{"compound": "Ni7Ge3", "space_group": "C2/m", "method": "DFT (r2SCAN)", "compression modulus [GPa]": 185}
{"compound": "Ta2WB2", "space_group": "P4/mbm, tetragonal", "method": "DFT (r2SCAN)", "compression modulus [GPa]": 306}
{"compound": "Sc6Mg6ReAu11Sn12", "space_group": "Pm", "method": "DFT (r2SCAN)", "compression modulus [GPa]": 89}
{"compound": "Ca8Cr7VO32", "space_group": "I222, orthorhombic", "method": "r²SCAN+U", "compression modulus [GPa]": 80}
{"compound": "Nb2Be17", "space_group": "C2/m, monoclinic", "method": "DFT (r2SCAN)", "compression modulus [GPa]": 141, "experiment": "Nb2Be17 (hR19, R-3m): bulk modulus 141 GPa"}
{"compound": "CaMgAlPN4", "space_group": "P31", "method": "DFT (r2SCAN)", "compression modulus [GPa]": 159}
{"compound": "TiCoPo", "space_group": "F-43m", "method": "DFT (r2SCAN)", "compression modulus [GPa]": 100}
{"compound": "CrTiTaO6", "space_group": "P42nm", "method": "r²SCAN+U", "compression modulus [GPa]": 235}
{"compound": "HfSn2O6", "space_group": "Pmma, orthorhombic", "method": "DFT (r2SCAN)", "compression modulus [GPa]": 213}
{"compound": "ordered CaSe0.75S0.25", "space_group": "Pm-3m, cubic", "method": "r²SCAN+rVV10", "compression modulus [GPa]": 56}
{"compound": "NaZrSb", "space_group": "P4/nmm, tetragonal", "method": "DFT (r2SCAN)", "compression modulus [GPa]": 37}
{"compound": "NiZr(BO3)2", "space_group": "R-3", "method": "r²SCAN+U", "compression modulus [GPa]": 171}
{"compound": "Hf4SbTe", "space_group": "P4/nmm, tetragonal", "method": "DFT (r2SCAN)", "compression modulus [GPa]": 120}
{"compound": "Sc3SiS2", "space_group": "Immm, orthorhombic", "method": "DFT (r2SCAN)", "compression modulus [GPa]": 94}
{"compound": "Ba9Bi2Te6", "space_group": "P21/c, monoclinic", "method": "r²SCAN+rVV10", "compression modulus [GPa]": 28}
{"compound": "Ta2W9Sn", "space_group": "I4/mmm, tetragonal", "method": "DFT (r2SCAN)", "compression modulus [GPa]": 245}
{"compound": "In4As3P", "space_group": "P-43m", "method": "r²SCAN+rVV10", "compression modulus [GPa]": 63}
{"compound": "GeNb2Te4", "space_group": "P-1, triclinic", "method": "r²SCAN+rVV10", "compression modulus [GPa]": 39}
{"compound": "Nd5NSe4", "space_group": "P-1, triclinic", "method": "DFT (r2SCAN)", "compression modulus [GPa]": 80}
{"compound": "Tb3IrTe2", "space_group": "C2/m, monoclinic", "method": "DFT (r2SCAN)", "compression modulus [GPa]": 67}
{"compound": "Ca5Mg4Si4", "space_group": "I4/m, tetragonal", "method": "DFT (r2SCAN)", "compression modulus [GPa]": 47}
{"compound": "Ga2SbO5", "space_group": "Cmcm, orthorhombic", "method": "r²SCAN+rVV10", "compression modulus [GPa]": 139}
{"compound": "Cs2Sn2O3", "space_group": "I213", "method": "r²SCAN+rVV10", "compression modulus [GPa]": 26}
{"compound": "LiBaAgGeS4", "space_group": "P-421m", "method": "r²SCAN+rVV10", "compression modulus [GPa]": 49}